Computed values

According to PBEsol on r2SCAN geometries, Re solute in vanadium nitride VN in P-6m2 (chemical potentials bounded by the elemental phases or spontaneous vacancy formation, competing compounds not considered) (remark: not checked against measurements; this route is in doubt) has an activation energy for interstitial diffusion at equilibrium under V-rich conditions, referenced to the most stable site of 12.22 eV and an activation energy for interstitial diffusion at equilibrium under N-rich conditions, referenced to the most stable site of 14.98 eV.